Computed values

LiPt4CuZnAl (space group P4/mmm), (001) surface / GGA-PBEsol / surface energy 1.62 J/m2
Hf3Ni3Sb4 (space group #220), (111) slab, spin-unpolarized / r2SCAN meta-GGA (remark: may be polar) / surface energy 1.48 J/m2
BaMg4Si2 (space group P42/mnm), (301) surface / r2SCAN meta-GGA / surface energy 0.74 J/m2
KScZr2O2N2 (space group #160), (0001) slab / r2SCAN meta-GGA / surface energy 0.49 J/m2
Ti2NbAl3 (space group #65), (151) slab / r2SCAN meta-GGA / surface energy 2.01 J/m2
Ti5Fe2Ru8Sn2Si3 (space group #12), (22-3) slab, spin-unpolarized / r2SCAN+rVV10 / surface energy 2.77 J/m2
CdZn3O4 (space group #31), (210) slab / r2SCAN+rVV10 / surface energy 1.20 J/m2
LaRu2SbN (space group #63), (110) slab / r2SCAN meta-GGA / surface energy 1.34 J/m2
Bi13O20 (space group P23), (211) surface / r2SCAN meta-GGA (remark: perhaps lowered by a distortion) / surface energy 0.52 J/m2
PbLa3Sb4S12 (space group #1), (101) slab / r2SCAN+rVV10 / surface energy 0.50 J/m2
InGa2S4 (space group #44), (310) slab / r2SCAN+rVV10 / surface energy 0.77 J/m2
Y3Al3Mo2O12 (space group #230), (110) slab / r2SCAN+U (remark: may be polar) / surface energy 1.87 J/m2
Y2OsIr3 (space group R-3m), (10-11) surface / r2SCAN meta-GGA / surface energy 2.10 J/m2
HfW6O12 (space group #148), (3-1-21) slab / r2SCAN meta-GGA / surface energy 1.57 J/m2
Ba2Cu5Si2 (space group #63), (001) slab / r2SCAN meta-GGA / surface energy 0.69 J/m2
Co3NiPd2 (space group #6), (001) slab / r2SCAN meta-GGA / surface energy 2.09 J/m2
Cs8(NO2)(N3)7 (space group #101), (101) slab / r2SCAN meta-GGA / surface energy 0.16 J/m2
Gd2W4O15 (space group P21/c), (100) surface / r2SCAN meta-GGA / surface energy 0.56 J/m2
YScS3 (space group Cmcm), (001) surface / r2SCAN meta-GGA / surface energy 0.69 J/m2
NiPd3Si4 (space group #26), (120) slab, spin-unpolarized / r2SCAN meta-GGA / surface energy 1.26 J/m2
Ti5Si (space group R32), (02-21) surface / r2SCAN meta-GGA / surface energy 2.13 J/m2
Ni7AuGa16S32 (space group #12), (001) slab / r2SCAN+rVV10 / surface energy 0.13 J/m2
MgZnPtO4 (space group Imma), (101) surface / r2SCAN meta-GGA / surface energy 1.38 J/m2
tetragonal GeS2 (space group I-42d), (101) surface / r2SCAN+rVV10 / surface energy 0.69 J/m2